Simulation summary

Task: estimate the PBE result for AlVRe2 in F-43m.
Answer: calculated energy band gap 0.00 eV